Simulation summary

Q: What does hybrid DFT (HSE06) give for the Al$_{\mathrm{In}}$ defect in cubic In$_{2}$O$_{3}$ (charge +1, spin 1/2, on the In site with 6 O at a mean 2.19 Å, about C2 symmetry, nucleus: In with 5 O at 2.11 to 2.19 Å, 2.53 Å from the atom with the most spin, mean of 2 alike) (remark: the isotropic part lacks core polarization)?
A: The A(¹¹⁵In) principal value (smallest in magnitude) is -124 MHz, the A(¹¹⁵In) principal value (second largest in magnitude) is -132 MHz and the principal ¹¹⁵In hyperfine coupling constant of largest magnitude is -133 MHz.